{"formula": "K2Na2OBr2", "sg": "I4/mmm", "xc": "WC", "remark": "doubtful", "directional harmonic mean hole mass ⟨1/m_h*⟩⁻¹ [m_e]": 1.473}
{"formula": "Y2PtGa2", "case": "thin (010)-oriented layer, ca. 8 Å thick, in the ordered crystal's own setting, outermost Ga sites occupied by Ge", "xc": "hybrid DFT (HSE06)", "electron work function [eV]": 3.7}
{"formula": "wolframite-type ScTaO4", "xc": "DFT (r2SCAN)", "VRH shear modulus G [GPa]": 79.80, "VRH Young's modulus [GPa]": 210.1, "Voigt-Reuss-Hill Poisson ratio ν_VRH": 0.316, "polycrystalline longitudinal elastic wave velocity v_l [km s⁻¹]": 6.588, "transverse sound velocity v_t of the polycrystalline aggregate [km s⁻¹]": 3.415, "Θ_D (elastic) [K]": 500.9}
{"formula": "tetragonal Ti4CoZn3", "sg": "P4/mmm", "case": "(110)-oriented surface, 8.5 Å thick layer", "xc": "DFT (r2SCAN)", "calculated band gap [eV]": 0.0}
{"formula": "tetragonal Mg4PtCu", "sg": "I422", "xc": "hybrid DFT (HSE06)", "remark": "doubtful: it includes the strain energy of another functional's geometry", "formation energy from the elements [eV per atom]": -0.5}
{"formula": "Zn6S5Se", "sg": "Pm", "case": "neutral S vacancy (site 5 of 5), 24-atom cell, from the pure elements", "xc": "DFT (LDA)", "remark": "doubtful: it includes the strain energy of another functional's geometry", "defect formation enthalpy ΔH_f [eV]": 4.4}
{"formula": "Cu2O", "sg": "Pn-3m", "case": "Sn substituting for Cu, 1 in 16", "xc": "hybrid DFT (HSE06)", "remark": "doubtful: it includes the strain energy of another functional's geometry", "substitution energy [eV]": 1.5}
{"formula": "MgCdZn2Se4", "sg": "Pmm2", "case": "neutral Se interstitial, 32-atom cell", "xc": "DFT (LDA)", "calculated largest eigenvalue gap in the neighborhood of the Fermi level [eV]": 0.963, "calculated energy gap between occupied and unoccupied states [eV]": 0.963}
{"formula": "tetragonal Ti2Fe2RhPtAl2", "sg": "P-4m2", "case": "substitutional tin on the aluminum site (Sn_{Al}), substituted fraction x = 1/8", "xc": "DFT (PBEsol)", "a-axis lattice constant [Å]": 4.208, "cell parameter along the c axis [Å]": 6.042, "average distance from the dopant site to its 8 nearest neighbors [Å]": 2.653, "volume change per atom [%]": 1.792}
{"formula": "hexagonal Sc3Zr", "sg": "P-6m2", "case": "(11-20)-oriented surface, 9.8 Å thick layer", "xc": "DFT (PBEsol)", "electron work function [eV]": 3.2}
{"formula": "cubic IrRhZnAl", "sg": "F-43m", "xc": "hybrid DFT (HSE06)", "remark": "doubtful: it includes the strain energy of another functional's geometry", "formation energy from the elements [eV per atom]": -0.9}
{"formula": "hexagonal NbAuAl", "sg": "P-6m2", "case": "(11-20)-oriented surface, 8.7 Å thick layer", "xc": "r2SCAN+D3(BJ)+SOC", "DOS within ~0.2 eV of E_F [states/eV per atom]": 0.480}
{"formula": "trigonal Sc3Pd2Cu", "sg": "P-3m1", "case": "(10-10)-oriented surface, 11.9 Å thick layer", "xc": "MACE-MPA-0 (machine-learned potential)", "surface energy γ [J/m²]": 1.2}
{"formula": "Y2IrNi", "sg": "P4/mmm", "xc": "DFT (r2SCAN)", "DOS within ~0.4 eV of E_F [states/eV per atom]": 0.519}
{"formula": "cubic Y2FeGa6", "sg": "Fm-3m", "xc": "PBEsol+SOC", "magnetic moment [μB per atom]": 0.2}
{"formula": "rhombohedral TiW2Mo4Al", "sg": "R-3m", "case": "substitutional tantalum on the molybdenum site (Ta_{Mo}) (next to 1 Al, 3 Ti and 4 W), substituted fraction x = 1/16", "xc": "DFT (r2SCAN)", "a-axis lattice constant [Å]": 4.457, "cell parameter along the c axis [Å]": 21.78, "average distance from the dopant site to its 8 nearest neighbors [Å]": 2.775, "volume change per atom [%]": 0.529}